We ran DFT (PBE) on orthorhombic Cd1 Mg1 O3 Zn1 [Cmc2_1] and found that its lattice constant a is 3.401 Å, its lattice constant b is 18.11 Å, its lattice constant c is 5.312 Å, its density is 5.079 g/cm³, its mean distance to the nearest neighbour is 2.031 Å and its mean distance from O to its 4 nearest neighbours is 2.081 Å. When orthorhombic Mo2 Ta1 [Fmmm] is calculated with r2SCAN meta-GGA, the lattice constant a is 3.196 Å, the lattice constant b is 4.587 Å, the lattice constant c is 13.42 Å, the density is 12.59 g/cm³, the mean distance to the nearest neighbour is 2.720 Å and the shortest distance between two atoms is 2.691 Å. We ran r²SCAN+rVV10 on trigonal Ge2 In1 Sb1 Te5 [P3m1] and found that its lattice constant a is 4.208 Å and its lattice constant c is 17.43 Å. We ran DFT (PBEsol) on a sheet of HfZrS4 and found that its lattice constant a is 3.614 Å, its lattice constant b is 6.261 Å, its mean distance to the nearest neighbour is 2.535 Å, its height between the outermost atoms is 2.900 Å and its mean distance from Zr to its 6 nearest neighbours is 2.548 Å. When trigonal S2 Se2 Sn1 Zr1 [P3m1] is calculated with PBE+D3(BJ), the lattice constant a is 3.720 Å and the lattice constant c is 11.80 Å. When nitrogen-site carbon (C(N)) (site 3 of 3) in orthorhombic ordered Hf0.6Zr0.4N [Immm] (10% C) is calculated with r2SCAN meta-GGA, the lattice constant a is 3.220 Å, the lattice constant b is 4.558 Å, the lattice constant c is 16.11 Å, the mean distance from the doped site to its 6 nearest neighbours is 2.257 Å and the change in volume per atom is 0.880 %. We ran DFT (PBEsol) on tungsten-site molybdenum (Mo(W)) in tetragonal tungsten disilicide [I4/mmm] (under -0.5% of biaxial strain in the (001) plane, 1 in 9) and found that its lattice constant a is 3.188 Å, its lattice constant c is 7.832 Å, its mean distance from the doped site to its 10 nearest neighbours is 2.602 Å and its change in volume per atom is -0.006 %. When silicon-site gallium (Ga(Si)) (site 5 of 5) in monoclinic C3 Ge2 Si5 [Cm] (10% Ga) is calculated with r2SCAN meta-GGA, the lattice constant a is 11.69 Å, the lattice constant b is 3.202 Å, the lattice constant c is 8.504 Å and the change in volume per atom is -0.527 %. We ran DFT-LDA on Ti3AgS3 [P63/mmc] and found that its lattice constant a is 8.010 Å, its lattice constant c is 4.470 Å, its density is 4.648 g/cm³, its mean distance to the nearest neighbour is 2.422 Å and its shortest distance between two atoms is 2.367 Å. When trigonal Pt1 Se4 Sn1 [P-3m1] is calculated with PBE+D3(BJ), the lattice constant a is 3.811 Å and the lattice constant c is 10.75 Å. We ran r2SCAN meta-GGA on Ge substituting for Si (site 2 of 4) in TiPt3Si4 [Pm] (1 in 16) and found that its lattice constant a is 5.543 Å, its lattice constant b is 3.579 Å, its lattice constant c is 6.202 Å, its mean distance from the doped site to its 8 nearest neighbours is 2.665 Å and its change in volume per atom is 0.640 %. We ran DFT (PBE) on orthorhombic ordered W0.5Mo0.5Ru3 [Amm2] (under -4.5% of biaxial strain in the (11-20) plane) and found that its lattice constant a is 4.164 Å, its lattice constant b is 5.758 Å and its lattice constant c is 9.095 Å.